Compound & Symmetry & System & Method & Frequency below which heat is carried (50%) [cm-1] & Frequency below which heat is carried (90%) [cm-1] \\
\hline
Cu2CrS4 & I-42m, tetragonal & at 300 K & r²SCAN+rVV10 & 53 & 138 \\
Nd3TaO7 & C222_1, orthorhombic & at 600 K & r2SCAN meta-GGA & 51 & 197 \\
Fe3BO6 & Pnma & at 600 K & r²SCAN+U & 87 & 226 \\
Ni2MnPtO8 & P2/m & at 300 K & r²SCAN+U & 91 & 222 \\
ordered Mg0.5Hg0.5Se & Pmn2_1, orthorhombic & at 300 K & r²SCAN+rVV10 & 52 & 98 \\
Sr2Ga2S5 & Pbca, orthorhombic & at 300 K & r2SCAN meta-GGA & 34 & 70 \\
Sr5Bi2Te2S6 & P-3m1 & at 300 K & r²SCAN+rVV10 & 43 & 122 \\
CuSbAs2 & I-42d, tetragonal & at 600 K & r²SCAN+rVV10 & 42 & 88 \\
Sr2YOsO6 & P21/c & at 600 K & r2SCAN meta-GGA & 60 & 168 \\
hexagonal antiperovskite Ba3SbN & - & at 300 K & r²SCAN+rVV10 & 45 & 256 \\
Zn2PtO4 & P4_322, tetragonal & at 300 K & r2SCAN meta-GGA & 46 & 88 \\
ZnFe(PO4)2 & P2_1/m, monoclinic & at 300 K & r²SCAN+U & 54 & 163 \\
face-centered cubic Rh & - & at 300 K & r2SCAN meta-GGA & 146 & 187 \\
SrCoN3 & C2/m, monoclinic & at 300 K & r2SCAN meta-GGA & 41 & 113 \\
SnVO(PO4) & P-1 & at 600 K & r²SCAN+U & 65 & 456 \\
Sr3Ga2P4 & C2/c, monoclinic & at 600 K & r2SCAN meta-GGA & 41 & 115 \\